Calculated properties

Q: What does DFT-PBE give for HfZrNbN3 in P-3m1 (+1.5% biaxial strain in the (0001) plane)?
A: The mean density of states in a window of roughly ±0.4 eV centred on EF is 0.351 states/eV per atom.

Q: What does LAK give for rhombohedral AuNiSn2 in R3?
A: The mean density of states in a window of roughly ±0.4 eV centred on EF is 0.436 states/eV per atom.

Task: estimate the DFT-PBE result for orthorhombic Nb7MoN8 in Pmm2 (-0.8% biaxial strain in the (010) plane).
Answer: mean density of states in a window of roughly ±0.4 eV centred on EF 0.214 states/eV per atom, energy difference ΔE with respect to the unstrained lattice 3.024 meV/atom and average of the two in-plane principal stresses (tension taken as positive) -5.675 GPa

Q: What does DFT-r2SCAN give for tetragonal Li2CoNiO4 in I-4m2?
A: The mean density of states in a window of roughly ±0.4 eV centred on EF is 0.275 states/eV per atom and the degree of spin polarisation around EF is 0.53 %.

Q: What does DFT (LDA) give for monoclinic SnMoSe4 in P21/m?
A: The mean density of states in a window of roughly ±0.4 eV centred on EF is 0.379 states/eV per atom.

Q: What does LDA+SOC give for monoclinic Sn5Ge in Cm (+3.6% biaxial strain in the (010) plane) (remark: doubtful)?
A: The mean density of states in a window of roughly ±0.4 eV centred on EF is 0.143 states/eV per atom.

Q: What does PBE+D3(BJ) give for hexagonal TaW2MoS8 in P-6m2 (+1% biaxial strain in the (0001) plane)?
A: The mean density of states in a window of roughly ±0.4 eV centred on EF is 0.174 states/eV per atom, the energy difference ΔE with respect to the unstrained lattice is 2.847 meV/atom and the average of the two in-plane principal stresses (tension taken as positive) is 2.776 GPa.

Q: What does DFT-PBE give for orthorhombic TiWAl2Co2 in C2221?
A: The mean density of states in a window of roughly ±0.4 eV centred on EF is 1.111 states/eV per atom, the degree of spin polarisation around EF is -0.39 %, the highest spin magnetic moment among all atomic sites is 0.091 μB and the relative energy vs. Imm2 ordering is -16.73 meV/atom.

Task: estimate the DFT (LDA) result for orthorhombic nickel monosilicide in Pnma (on the lattice of TiSi).
Answer: mean density of states in a window of roughly ±0.4 eV centred on EF 0.571 states/eV per atom

Task: estimate the DFT-PBE result for monoclinic Ti4Nb2C3N3 in Pm.
Answer: mean density of states in a window of roughly ±0.4 eV centred on EF 0.336 states/eV per atom

Q: What does DFT (LDA) give for rhombohedral ZrTi4Nb3N8 in R3m (+1% uniaxial strain along [0001])?
A: The mean density of states in a window of roughly ±0.4 eV centred on EF is 0.396 states/eV per atom, the energy difference ΔE with respect to the unstrained lattice is 1.170 meV/atom and the tension-positive uniaxial stress is 3.604 GPa.

Q: What does DFT-PBE give for hexagonal Pd3Co3GeSi2 in P-6 (spins ferromagnetic)?
A: The mean density of states in a window of roughly ±0.4 eV centred on EF is 0.800 states/eV per atom, the degree of spin polarisation around EF is -46.72 % and the highest spin magnetic moment among all atomic sites is 0.696 μB.

Q: What does DFT-PBE give for hexagonal Ta3V7Ge6 in P-62m (+4.5% biaxial strain in the (10-10) plane)?
A: The mean density of states in a window of roughly ±0.4 eV centred on EF is 0.805 states/eV per atom, the energy difference ΔE with respect to the unstrained lattice is 59.04 meV/atom and the average of the two in-plane principal stresses (tension taken as positive) is 12.64 GPa.

Q: What does DFT-PBEsol give for orthorhombic Ti6Co3Al7 in Pmm2 (at 10 GPa)?
A: The mean density of states in a window of roughly ±0.4 eV centred on EF is 0.866 states/eV per atom and the highest spin magnetic moment among all atomic sites is 0.002 μB.

Task: estimate the DFT-PBEsol result for monoclinic HgBi2 in P21/c (on the lattice of RhBi2).
Answer: mean density of states in a window of roughly ±0.4 eV centred on EF 0.469 states/eV per atom

Q: What does GFN1-xTB (tight binding) give for Mo3ReS8 in Imm2 (+1% biaxial strain in the (010) plane)?
A: The mean density of states in a window of roughly ±0.4 eV centred on EF is 0.236 states/eV per atom.

Q: What does DFT-r2SCAN give for TaWN2 in Pmm2 (+1.5% biaxial strain in the (001) plane, other dimensions held)?
A: The mean density of states in a window of roughly ±0.4 eV centred on EF is 0.396 states/eV per atom, the energy difference ΔE with respect to the unstrained lattice is 13.51 meV/atom and the average of the two in-plane principal stresses (tension taken as positive) is 13.30 GPa.

Q: What does DFT-PBE give for LuFe6Ge3Si3 in P-6m2 (+2.4% uniaxial strain along [0001], other dimensions held)?
A: The mean density of states in a window of roughly ±0.4 eV centred on EF is 0.787 states/eV per atom, the degree of spin polarisation around EF is -39.08 % and the highest spin magnetic moment among all atomic sites is 1.418 μB.

Q: What does DFT-PBEsol give for Hf2ZrNbO8 in Amm2 (+1.5% shear strain between [001] and [010]) (remark: doubtful)?
A: The mean density of states in a window of roughly ±0.4 eV centred on EF is 0.304 states/eV per atom.

Task: estimate the DFT-PBE result for trigonal WTiRh3Al7 in P312.
Answer: mean density of states in a window of roughly ±0.4 eV centred on EF 0.726 states/eV per atom

Task: estimate the DFT-PBE result for monoclinic Zr3WGe3Si5 in P2.
Answer: mean density of states in a window of roughly ±0.4 eV centred on EF 0.295 states/eV per atom

Task: estimate the DFT-PBE result for monoclinic Ge3N2P2 in Pm (+2% biaxial strain in the (001) plane).
Answer: mean density of states in a window of roughly ±0.4 eV centred on EF 0.157 states/eV per atom and average of the two in-plane principal stresses (tension taken as positive) 3.185 GPa

Q: What does DFT-r2SCAN give for hexagonal TaNbC2 in P-6 (at 5 GPa)?
A: The mean density of states in a window of roughly ±0.4 eV centred on EF is 0.459 states/eV per atom.

Q: What does DFT-r2SCAN give for orthorhombic ScBa2Cu3O7 in Pmmm (remark: doubtful)?
A: The mean density of states in a window of roughly ±0.4 eV centred on EF is 0.220 states/eV per atom.